DFT results

## amorphous 3:1:1 indium-gallium-zinc oxide, In atom (bonded to 6 O; 3.83 Å from the defect) at interstitial H (charge -1; as a hydroxyl; nearest metals In at 2.7 Å, In at 2.7 Å, In at 2.9 Å, In at 3.0 Å and Ga at 3.0 Å)
HSE06 on r²SCAN geometries results
remark: such values missed their lab check, which had only other elements; a learned potential made the glass; metals trap two of the electrons, and in HSE06 such forms are almost never as stable as charge +1
¹¹⁵In quadrupole coupling C_Q (eQV_zz/h): -282 MHz